Calculated properties

r²SCAN+rVV10 run on α-cristobalite SiO2(101) with 4.9 single Si-OH groups per nm², reaction O-SiMe3* + Sn(NMe2)4 → O-Sn(NMe2)3* + SiMe3(NMe2) (inhibitor's displacement; following O-H* + SiMe3(NMe2) → O-SiMe3* + HNMe2; the grafted Si is bonded to one O of the surface), 1.63 nm² surface cell finished: d(Sn–O) at the TS (bond formed) = 2.97 Å, d(Si–N) at the TS (bond formed) = 1.92 Å, R(Si-O) in the transition-state geometry, bond broken = 2.27 Å, R(Sn-N) in the transition-state geometry, bond broken = 2.19 Å, lower-bound estimate of the transition structure's imaginary frequency = 86 cm-1